RbLiSO4 in F-43m, on the lattice of CsLiSO4; LDA; calculated bandgap energy 4.7 eV
Mg3HgTe4 in P-43m; WC; calculated bandgap energy 1.2 eV
cubic KNa₂Sb in Fm-3m, cubic; B3PW91; calculated bandgap energy 1.9 eV [experiment: band gap = 1.0 eV (cubic, p-type photocathode)]
hexagonal RuNi₂Cu in P-6m2, hexagonal, +1% biaxial strain in the (11-20) plane; HSE03; calculated bandgap energy 0.0 eV
monoclinic Na₃In₃Se₄S₂ in C2/m, monoclinic; r²SCAN; calculated bandgap energy 1.9 eV
tetragonal ordered Mg₀.₂₅Cd₀.₂₅Zn₀.₅Te in I-42m, tetragonal; DD-RSH-CAM; calculated bandgap energy 2.5 eV
Pt5ZnSe in P4/mmm; HSE06; calculated bandgap energy 0.0 eV
B3As2Sb in I-4m2, +2% biaxial strain in the (001) plane, other dimensions held; OFR2; calculated bandgap energy 0.8 eV
monoclinic ZnGeO₃ in C2/m, monoclinic, on the lattice of ZnSnO3; HSE06; calculated bandgap energy 2.5 eV
tetragonal Al₅Y in P4/mmm, tetragonal; BEEF-vdW; calculated bandgap energy 0.0 eV
triclinic SrAuAg in P-1, triclinic; LDA; calculated bandgap energy 0.0 eV
NaHTe in P21/m; optB88-vdW; calculated bandgap energy 2.1 eV
tetragonal LaTaO₄ in I4₁/amd, tetragonal; HSE06; calculated bandgap energy 6.1 eV
CoAl3 in Cmcm; HSE06; calculated bandgap energy 0.0 eV
tetragonal Ca₂La₄Hf₂ON in I4/mmm, tetragonal; HSE06; calculated bandgap energy 0.0 eV
trigonal Sn₂SiS₂Se₄ in P3m1, trigonal; MS2; calculated bandgap energy 0.5 eV